| compound | space group | system | functional | remark | result |
|---|---|---|---|---|---|
| monoclinic zirconium(IV) oxide | No. 14 | Nb-for-Zr substitution paired with a Sr-for-Zr substitution, charge -2, spin 1/2, about C1 symmetry, nucleus: O with 1 Zr at 1.99 Å, 1 Nb at 2.01 Å and 1 Sr at 2.44 Å, 2.01 Å from the atom with the most spin | HSE06 | - | principal component of A(¹⁷O) with the smallest absolute value -4.10 MHz; ¹⁷O principal hyperfine coupling constant (middle by magnitude) 7.75 MHz; principal component of A(¹⁷O) with the largest absolute value 9.52 MHz; core spin-polarisation contribution to A_iso(¹⁷O) 1.23 MHz |
| the gas-phase protolysis SiI(CH3)3 + HI → SiI2(CH3)2 + CH4 | - | - | ωB97X-D3(BJ) | - | d(Si–I) of the new bond in the first product 2.43 angstrom; Mayer bond order of the new Si-I bond in the first product 1.14; net atomic charge of Si in the first product by Hirshfeld partitioning 0.30 e; length of the newly formed H–C bond in the second product 1.10 angstrom; MBO(H–C) for the new bond in the second product 1.00 |
| HfS₂:N (space group P-3m1) with N substituting 5.56% of S, [N_S] = 1.7×10²¹ cm⁻³ | - | layered bulk, neutral dopants in a periodic supercell, undoped r2SCAN+rVV10 lattice parameters, without SOC | HSE06 on r2SCAN+rVV10 geometries | this method missed its lab check | optical effective mass along c of the undoped host in the rigid-band approximation at the same hole concentration 0.626 m_e; optical effective mass perpendicular to the c axis of the undoped host in the rigid-band approximation at the same hole concentration 0.964 m_e |
| F-terminated amorphous HfO₂ (6.7 F nm⁻²) | - | Al atom (bonded to 2 C and Cl, and to O of the surface) of intact adsorbed AlMe2Cl, surface coverage 0.84 nm⁻² | r2SCAN+rVV10 | one small patch, and a learned potential made the glass; the surface is metastable, as it has a lower form | min. Al-C bond distance 1.93 angstrom; longest Al-C bond distance 1.97 angstrom; length of the Al–Cl bond 2.28 angstrom; bond length between adsorbate Al and surface O 1.88 angstrom; height above the topmost non-hydrogen atom of the adsorbate-free surface -1.2 angstrom |
| (101)-oriented alpha-cristobalite SiO₂ with 4.9 Q3 Si-OH surface sites per nm² | - | band of the rock of CH3 bonded to C (mixed with the C-C stretch of CH3 bonded to C; the 2nd highest in wavenumber of 3 such; 2 modes per cell) at the reacting site after the step O-HfCl3* + iPrOH → O-HfCl2(OiPr)* + HCl (earlier: HfCl4 binds at O-H and loses Cl as HCl), cell area 1.6 nm² | PBEsol | not checked against measurements; another conformer than in r2SCAN+rVV10; the product may have lower forms | surface-normal component of the infrared intensity per cell 0.1 km/mol |
| unsaturated bond on three-coordinate Si (nearest neighbors Ge, O and Si) near the boundary between SiO₂ and the (001) face of Si₀.₅Ge₀.₅ strained to the lattice parameter of Si | - | 0.7 Å into the Si0.5Ge0.5 from interface 2, total charge 0, reaction: Si• + H2O → Si-OH + H | HISS | one path at one site in one model; the bonds that change differ from those named; the released atom ends up bonded, not free; only one step of a longer route, starting from an intermediate; not checked against measurements | back-reaction barrier, E_b,rev 0.88 eV |
| gaseous Si(OtBu)3 | - | name: tris(tert-butoxo)silicon | G0W0@ωB97X-D3(BJ)//ωB97X-D3(BJ) | not checked against measurements | ionisation energy of occupied level 1, counted from the highest, degenerate levels grouped 7.3 eV; ionisation energy of occupied level 2, counted from the highest, degenerate levels grouped 10.3 eV; ionisation energy of occupied level 3, counted from the highest, degenerate levels grouped 10.6 eV; ionisation energy of occupied level 4, counted from the highest, degenerate levels grouped 10.9 eV; ionisation energy of occupied level 5, counted from the highest, degenerate levels grouped 11.0 eV; ionisation energy of occupied level 6, counted from the highest, degenerate levels grouped 11.1 eV |
| an adlayer of CH3C on Al/Cu-terminated θ-CuAl2(101) | - | 1.41 nm² cell | RPBE//rev-vdW-DF2 | not checked against measurements; the surface itself rearranges | mean energy of formation per adsorbate from CH₄(g) and H₂(g) at 2.8 per nm² 3.03 eV; mean energy of formation per adsorbate from CH₄(g) and H₂(g) at 4.3 per nm² 3.03 eV; mean energy of formation per adsorbate from CH₄(g) and H₂(g) at 5.7 per nm² 3.03 eV; mean energy of formation per adsorbate from CH₄(g) and H₂(g) at 8.5 per nm² 3.30 eV; mean energy of formation per adsorbate from CH₄(g) and H₂(g) at 9.9 per nm² 3.47 eV |
| clean MgO(100) | - | O atom (bonded to C and Si, and to Mg of the surface; one of 4 alike) of intact adsorbed Si(OEt)4, surface coverage 0.71 nm⁻² | r2SCAN on r2SCAN+rVV10 geometries | - | Bader atomic charge q(O) in the electronic ground state -1.39 e; Bader atomic charge q(O) in the core-hole final state, hole charge counted -0.81 e; Bader electrons gained by the adsorbate upon core-hole creation (overestimates the charge transfer) 0.12; difference between the highest and lowest initial-state O 1s shifts of like atoms 0.06 eV |
| bond cleavage in adsorbed MoF₅ yielding MoF₄* + F* on the Mo/Si termination of tetragonal MoSi₂(110) | - | - | RPBE//rev-vdW-DF2 | it probably has a faster way to split | reaction barrier measured from the adsorbed reactant 0.36 eV; transition-state energy referenced to the vapour-phase reactant -1.77 eV |
| amorphous In-Ga-Zn-O (In:Ga:Zn = 10:1:1) | - | O atom (bonded to 4 In; 3.64 Å from the defect) at interstitial H (charge -1; as a hydroxyl; nearest metals In at 2.4 Å, In at 2.7 Å, In at 2.8 Å, Ga at 2.9 Å and In at 3.4 Å) | HSE06 on r2SCAN geometries | such values missed their lab check; a learned potential made the glass; the structure isn't a minimum in HSE06; it may ionize in a larger cell; metals trap two of the electrons, and in HSE06 such forms are almost never as stable as charge +1; includes a lasting rearrangement of the glass | ¹⁷O quadrupole coupling constant (C_Q) -3.73 MHz |
| amorphous InGaZnO4 of low density (4.75 g/cm³) | - | H atom (neighbours In at 1.74 Å (which has 4 O); nearest O at 2.63 and 3.11 Å; H at 1.71 Å) at two interstitial H from a split H2 (charge 0; as one H on metal and a hydroxyl; the metals nearest to either H are In at 1.7 Å, Zn at 2.4 Å, Zn at 2.4 Å, In at 2.8 Å and Zn at 3.4 Å) | r²SCAN | such values missed their lab check, which had only other elements; a learned potential made the glass; the structure isn't a minimum in HSE06 | nuclear quadrupole coupling constant C_Q of ²H 0.059 MHz; electric-field-gradient (EFG) asymmetry η 0.14 |
| h-boron nitride | - | O-for-N substitution paired with a B monovacancy, at the measured lattice, charge -1, spin 1/2, about C2v symmetry, nucleus: B with 3 N at 1.40 to 1.49 Å, 1.4 Å from the atom with the most spin, mean of 2 alike | r2SCAN on HSE06 geometries | - | C_Q(¹¹B) 3.44 MHz; N↑ − N↓ in the atom's Voronoi cell 0.010 electrons |
| zircon-type hafnium(IV) silicate | - | F-for-O substitution paired with an Y-for-Hf substitution, most favourable atomic arrangement for each defect charge | HSEsol | not checked against measurements | lowest eigenvalue of the elastic dipole tensor in charge state 0 (positive for lattice expansion) 10.8 eV; intermediate eigenvalue of the elastic dipole tensor in charge state 0 (positive for lattice expansion) 12.0 eV; largest principal value of the elastic dipole tensor in charge state 0 (positive for lattice expansion) 15.7 eV |
| HfCpCl adsorbed on Si-terminated HfSi(210) (axes b < c < a) | - | - | rev-vdW-DF2 | - | Hf–Cl bond distance in the adsorbate 2.48 angstrom |
| germanium (100) surface in the 2×1 reconstruction with one chlorine atom at each end of every dimer | - | etch step (*Ge)2GeCl2 + HF(g) → (*Ge)GeCl2F + *GeH (HF breaking the Ge-Ge back bond; once the site has reacted with 1 Cl2), 1.28 nm² surface cell | r2SCAN+rVV10 | includes the strain of a crowded layer | zero-point vibrational energy (ZPVE) correction to the barrier height from the adsorbed state -0.05 eV; zero-point energy difference, transition state minus isolated reactants 0.01 eV; ZPE correction to the reactant adsorption energy 0.05 eV; ΔZPE of reaction, from isolated reactants to product 0.01 eV |
| H-transfer step from adsorbed CH₃CH₂CH to the Rh(100) surface, CH₃CH₂CH* → CH₃CH₂C* + H* | - | - | harmonic transition-state theory on RPBE//rev-vdW-DF2 | - | log10 of the forward rate constant in s⁻¹ at 200 °C 12.2; log10 of the forward rate constant in s⁻¹ at 300 °C 12.4; log10 of the forward rate constant in s⁻¹ at 400 °C 12.5; base-10 logarithm of the per-site reverse rate constant in s⁻¹ at 300 °C and unit coverages 5.5 |
| isolated Al adatom on Al(111) with in-surface Ga at a concentration of 1/4 ML | - | - | transition-state theory on RPBE with r2SCAN+rVV10's prefactor | not checked against measurements; the added element's arrangement is assumed; only a scale, as the barrier is under 3 kT | surface-diffusion hop rate per path, lowest-barrier direction, 250 °C 2.3e+11 s⁻¹; surface-diffusion hop rate per path, lowest-barrier direction, 400 °C 4.1e+11 s⁻¹ |
| H₃O⁺-assisted cleavage of the Ga–N bond by HF in water for the Ga(OH)₂(H₂O)-NHGa(OH)₂(H₂O) cluster model of GaN | - | 3 more waters included explicitly, 1 mol dm⁻³ etchant with its components already associated, metal first takes up the new ligand | LC-ωPBE-D3(BJ)/SMD//B3LYP-D4 | this method missed its lab check; includes the metal's uptake of water; the metal may hold too few waters; forms with a further bridge, which can be much lower, were left out | ΔG(separated reactants → reactant complex) at 25 °C -47.6 kJ mol⁻¹; ΔG_TS1 relative to the sum of the isolated reactants (Ga–F bond making, T = 25 °C) -12.6 kJ mol⁻¹; relative Gibbs energy ΔG of the intermediate (bond uncleaved, incoming non-water group bound to the metal, 25 °C, separated reactants as zero) -60.8 kJ mol⁻¹ |
| isolated Au adatom on Ir(110) | - | - | transition-state theory on r2SCAN+rVV10 with PBEsol's prefactor | this method missed its lab check on barriers; the program warned about an electronic state; the slab's magnetism may be an artefact | k_hop,2 per path, second-easiest direction (T = 25 °C) 8.8e-05 s⁻¹; k_hop,2 per path, second-easiest direction (T = 100 °C) 0.18 s⁻¹; k_hop,2 per path, second-easiest direction (T = 250 °C) 1000 s⁻¹; k_hop,2 per path, second-easiest direction (T = 400 °C) 130000 s⁻¹ |
| cation-codoped polar orthorhombic HfO₂ containing Sc (12.5% of cation sites) and W (6.25% of cation sites) | - | zero stress, single Hf₂₆Sc₄W₂O₆₄ SQS cell, homogeneous polarization switching with polar and spacer layers interchanged | LDA | not checked against measurements; another path to the same state is lower | ΔE_sw (switching barrier) 100.8 meV per formula unit |
| monolayer MoS₂ capped with amorphous HfO₂ | - | Hf atom (bonded to 7 O at 2.01 to 2.73 Å; 2.5 Å from the defect's centre; 5.3 Å into the amorphous HfO2 from the interface) at an O vacancy (charge +2; 5.1 Å into the amorphous HfO2 from the interface) in a stack | PBEsol ΔSCF on HSE06+D3(BJ) geometries | atoms' shifts narrowly missed their lab check; one small model of the interface; includes a wider rearrangement of the stack; the frozen core made Hf's shifts 21% too large in test molecules | Hf 4f chemical shift relative to the same atom in the absence of the defect 0.56 eV; Hf 4f core-level shift in the initial-state approximation, with respect to the same atom in the absence of the defect 0.56 eV; Hf 4f ΔBE, final-state part (with defect minus without, same atom) 0.00 eV |
| hexagonal elemental ruthenium | No. 194 | (0001) cleavage with Os replacing Ru atoms at the fracture plane, 3.95 Os atoms/nm² (1 per 4 primitive surface cells), charge-neutral supercell, cleaved between atomic layers 2.13 Å apart | r²SCAN | not checked against measurements | relaxed work of separation W_sep (both surfaces combined) 5.82 J/m^2 |
| hydroxylated α-Al2O3(0001), with 15.3 bridging OH per nm² | - | gain peak (mostly the O-H stretch of hydrogen-bonded OH bonded to two Al and Hf; the higher in wavenumber of 2 such) in the infrared difference spectrum (after less before, reacting groups only, field normal to the surface, 20 cm-1 line width) of the step O-H* + Hf(OMe)4 → O-Hf(OMe)3* + MeOH, 1.4 nm² cell | r2SCAN+rVV10 | such values missed their lab check in r2SCAN+rVV10; the product may have lower forms | harmonic frequency ω 3710 cm^-1 |
| the aqueous cleavage of the Ge-Se bond of GeH2(OH)-SeGeH3 (a cluster model of GeSe) by HBr | - | 3 further explicit waters, etchant at 1 mol/L, its parts already together, direct path with no adduct | ωB97M-V/SMD//B3LYP-D4 | this method missed its lab check | ΔG(separated reactants → reactant complex) at 25 °C 10.8 kJ mol⁻¹; G(product complex) − G(separated reactants) at 25 °C 40.0 kJ mol⁻¹ |
| gas-phase dissociative electron attachment e⁻ + La(iPrCp) → La⁻ + iPrCp | - | - | CCSD(T)//ωB97X-D3(BJ) | not checked against measurements; a ground state's spin is unsure; an atom's spin-orbit lowering may be too small | thermochemical onset at 0 K 3.67 eV |
| gas-phase reaction Hf(CH3O)(MeCp)2(CH3) + cyclo[CH2SiH2CH2SiH2] → Hf(CH2SiH2CH2SiH2(cyclo[CHCHCHCHC(CH3)]))(CH3O)(MeCp)(CH3) | - | second reactant: a molecular model of a carbosilane ring of two Si; surface modeled: a low-k organosilicate | ωB97M-V//ωB97X-D3(BJ) | not checked against measurements; another of the model's groups binds in the highest saddle, which may lie too low | H(TS) − H(separated reactants) at 298 K on the singlet (S = 0) surface 202.2 kJ mol⁻¹ |
| entrance-channel complex of the gas-phase NiCl₂ + HBr → NiBrCl + HCl protolysis | - | triplet multiplicity | PBE0-D3(BJ)//ωB97X-D3(BJ) | not checked against measurements | enthalpy at 298 K with respect to the infinitely separated reactants -40.4 kJ mol⁻¹ |
| diffusion of the interstitial C along the coincidence interface of NiAl(110) with Ta-terminated WC-type TaN(0001) | - | matched at 13:20 surface cells, rotated by 16.1°, TaN strained by 1.5% and -0.6% | PBEsol | the same calculation in r2SCAN missed its lab check; an idealized interface | ΔE_m ([001]) 1.50 eV; ΔE_m ([11̄0]) 1.50 eV; excess migration barrier over bulk for the easiest direction 1.08 eV; migration barrier in the easiest direction minus the bulk's, plus the segregation energy -1.90 eV |
| In_4 supported on non-terminated Si(100) with a p(2×2) buckled-dimer structure | - | without surface reaction | PBEsol | the same calculation in r2SCAN+rVV10 missed its lab check; the flat form isn't level | heaped or upright minus flat-lying energy difference 1.70 eV |
| tetragonal Ru₂Al₃ | No. 139 | Mo dissolved, rich limits from the elemental reference phases or the onset of spontaneous vacancy formation, neglecting secondary compound phases | r²SCAN | this method missed its lab check; this route is in doubt | activation energy for Ru-vacancy-mediated diffusion at equilibrium under Ru-rich conditions, referenced to the most stable site 7.71 eV; activation energy for Ru-vacancy-mediated diffusion at equilibrium under Al-rich conditions, referenced to the most stable site 3.64 eV |
| cubic zirconium(IV) carbide | No. 225 | Hf diffusing by the vacancy mechanism, replacing zirconium, with a zirconium-site vacancy as its partner | RPBE on r2SCAN geometries | not checked against measurements; a lower resting form isn't counted; a lower path may be missing; activation energies built on it missed their lab check | E_m (3D) 4.77 eV; maximum saddle-point energy of the dopant-moving jumps, with the lowest dopant–vacancy pair as zero 4.77 eV |